dielectric-dependent r²SCAN hybrid on r²SCAN geometries predicts that Cd_Ga substitutional defect at a 30° Shockley partial with As core in gallium monoarsenide (GaAs) (F4̄3m) (Burgers vector 1/6⟨112⟩, line along ⟨110⟩, glide plane (111), core structure: glide set, with its core atoms paired along the line, one defect per 16.0 Å of line) (remark: the same calculation in r2SCAN missed its lab check in Si; includes the potential of a charged line, which depends on the cell) has a binding energy to the dislocation in charge state -1 (positive = attractive) of 0.58 eV.
DFT-r2SCAN predicts that P vacancy at the In-type core of the pure-edge Lomer dislocation in indium monophosphide (InP) (F4̄3m) (Burgers vector 1/2⟨110⟩, line along ⟨110⟩, glide plane (001), core structure: 5/7 ring, one defect per 16.7 Å of line) (remark: this method missed its lab check in Si; includes the potential of a charged line, which depends on the cell; the crystal between the cell's cores is strongly sheared) has a binding energy to the dislocation (positive = attractive) at a Fermi level 0.37 eV above the VBM of 1.98 eV and a binding energy to the dislocation (positive = attractive) at a Fermi level 0.61 eV above the VBM of 1.98 eV.